According to HSE06, In2Al5As4Bi3 in R3m (under uniaxial strain of -0.8% in the [1-100] direction) has an energy difference ΔE with respect to the unstrained lattice of 0.268 meV atom⁻¹ and an applied uniaxial stress (σ > 0 for tension) of -0.626 GPa.
According to vdW-DF, Cu2HgSnS4 in I-42m (+2% uniaxial strain along [110]) has an energy difference ΔE with respect to the unstrained lattice of 1.690 meV atom⁻¹ and an applied uniaxial stress (σ > 0 for tension) of 1.127 GPa.